Computed values

Pd4Al3In5 (P-43m); PBEsol; atomic volume: 19.9 Å^3/atom
Cu2TiCl6 (R3); rVV10 (remark: doubtful); electron effective mass m*: 3.71 mₑ